Q: What does r2SCAN on HSE06 geometries give for the N_i–Ga_Al complex in wurtzite aluminum nitride (P63mc, No. 186) (charge +2, spin 1/2, about C1 symmetry, nucleus: N with 4 Al at 1.85 to 1.91 Å, 2.85 Å from the atom with the most spin) (remark: in a test radical the isotropic part was over 25% off the all-electron value)?
A: The ¹⁴N isotropic hyperfine coupling constant is 5.18 MHz and the ¹⁴N anisotropic hyperfine constant b (A∥ = a + 2b) is 1.61 MHz.